First-principles data

Task: estimate the DFT (PBEsol) result for a GaZnIr$_2$(110) slab [P4/mmm] (6.4 Å film).
Answer: N(E) within ~0.2 eV of E$_F$ 0.739 states/eV per atom

Task: estimate the vdW-DF2 result for a GaAgSc(100) slab [Immm] (4.5 Å film).
Answer: N(E) within ~0.2 eV of E$_F$ 1.085 states/eV per atom

Task: estimate the HSEsol result for the (100) surface of Pd8Au [I4/mmm] (16.5 Å film).
Answer: N(E) within ~0.2 eV of E$_F$ 1.190 states/eV per atom

Task: estimate the r²SCAN+rVV10 result for the (0001) surface of Ba3CrN3 [P63/m] (8.1 Å film).
Answer: N(E) within ~0.2 eV of E$_F$ 0.310 states/eV per atom

Q: What does optPBE-vdW give for the (100) surface of RhPt2Zn [I4/mmm] (3.8 Å film)?
A: The N(E) within ~0.2 eV of E$_F$ is 1.253 states/eV per atom and the maximum local spin moment is 0.000 μB.

Q: What does r²SCAN+SOC give for the (100) surface of HfFeP [Pnma] (15.5 Å film)?
A: The N(E) within ~0.2 eV of E$_F$ is 0.628 states/eV per atom.

Q: What does hybrid DFT (HSE06) give for BaCu2Si [P63/mmc]?
A: The N(E) within ~0.2 eV of E$_F$ is 0.311 states/eV per atom.

Task: estimate the BEEF-vdW result for a W$_2$Ta$_5$(0001) slab [R$\bar{3}$m] (13.0 Å film).
Answer: N(E) within ~0.2 eV of E$_F$ 1.151 states/eV per atom

Task: estimate the DFT (PBEsol) result for a (110) film of CaLaCuGa (about 10 Å thick, with Mg for the outermost Ca).
Answer: N(E) within ~0.2 eV of E$_F$ 0.646 states/eV per atom

Q: What does r²SCAN+SOC give for AuPd$_2$Ca$_3$ [Cmmm]?
A: The N(E) within ~0.2 eV of E$_F$ is 0.303 states/eV per atom.

Task: estimate the DFT (r2SCAN) result for ordered YGa$_{0.2}$Al$_{0.8}$ [P4/mmm].
Answer: N(E) within ~0.2 eV of E$_F$ 0.342 states/eV per atom

Q: What does DFT (LDA) give for an InScO(11$\bar{2}$0) slab [R$\bar{3}$m] (10.3 Å film)?
A: The N(E) within ~0.2 eV of E$_F$ is 0.326 states/eV per atom.

Q: What does DFT (r2SCAN) give for a MnCrV$_2$(110) slab [Fm$\bar{3}$m] (8.1 Å film)?
A: The N(E) within ~0.2 eV of E$_F$ is 0.938 states/eV per atom.

Task: estimate the DFT (PBEsol) result for a Ga$_6$PdPtBa$_2$(11$\bar{2}$0) slab [R$\bar{3}$m] (6.5 Å film).
Answer: N(E) within ~0.2 eV of E$_F$ 0.557 states/eV per atom

Q: What does DFT (PBEsol) give for an AlWTi$_2$(110) slab [P4/mmm] (11.4 Å film)?
A: The N(E) within ~0.2 eV of E$_F$ is 0.893 states/eV per atom.

Task: estimate the hybrid DFT (HSE06) result for an In$_3$Sc$_2$Ca(101) slab [P4/mmm] (13.6 Å film).
Answer: N(E) within ~0.2 eV of E$_F$ 0.478 states/eV per atom

Q: What does WC give for the (110) surface of V8Ru [I4/mmm] (6.3 Å film) (remark: doubtful)?
A: The N(E) within ~0.2 eV of E$_F$ is 1.415 states/eV per atom.

Task: estimate the hybrid DFT (HSE06) result for a film, in (100) orientation, of Al$_2$Cu$_4$Ag (about 8 Å thick (on the ordered crystal's own axes), with Rh for the outermost Ag).
Answer: N(E) within ~0.2 eV of E$_F$ 0.307 states/eV per atom

Q: What does HISS give for a Cu$_2$CeSi$_2$(100) slab [I4/mmm] (6.0 Å film) (remark: doubtful: the average over energy may be far from the value at the Fermi level itself, and can even change the other way)?
A: The N(E) within ~0.2 eV of E$_F$ is 0.663 states/eV per atom.

Q: What does DFT (r2SCAN) give for Ga$_2$ZnSr$_2$ [C2/m]?
A: The N(E) within ~0.2 eV of E$_F$ is 0.581 states/eV per atom, the Hill shear modulus is 22.96 GPa, the Hill-averaged Young's modulus is 57.22 GPa, the Hill-averaged Poisson ratio is 0.246, the polycrystalline P-wave velocity is 3.766 km s⁻¹ and the polycrystalline shear wave velocity is 2.186 km s⁻¹.

Q: What does MGGAC give for an InRh$_2$Zr$_2$(100) slab [P4/mbm] (11.2 Å film)?
A: The N(E) within ~0.2 eV of E$_F$ is 0.518 states/eV per atom.

Q: What does hybrid DFT (HSE06) give for a Ta$_2$Ti$_3$C$_4$(001) slab [C2/m] (6.5 Å film)?
A: The N(E) within ~0.2 eV of E$_F$ is 0.452 states/eV per atom.

Task: estimate the DFT (PBEsol) result for a film, in (10$\bar{1}$0) orientation, of Sn$_2$Hf$_6$Ge (about 13 Å thick (on the ordered crystal's own axes), with Pb for the outermost Sn).
Answer: N(E) within ~0.2 eV of E$_F$ 0.863 states/eV per atom

Q: What does MGGAC give for a PdBi$_2$(110) slab [Fm$\bar{3}$m] (7.2 Å film)?
A: The N(E) within ~0.2 eV of E$_F$ is 0.441 states/eV per atom.